DFT results

- ordered Cd0.75Zn0.25S0.75Te0.25 in R3m: vdW-DF (remark: without LO-TO splitting) highest zone-center phonon frequency 261 cm-1
- K2 Li2 Sn1 Te4 in Fmm2, +3.6% biaxial strain in the (001) plane, other dimensions held: r2SCAN (remark: without LO-TO splitting) highest zone-center phonon frequency 327 cm-1
- Ga3 Ge3 S2 Sb3 Se1 in P31m, -1% uniaxial strain along [11-20]: HSE06+D3(BJ) calculated band gap 0.7 eV
- GaBP2 in P-4m2: MGGAC calculated smallest direct gap 1.454 eV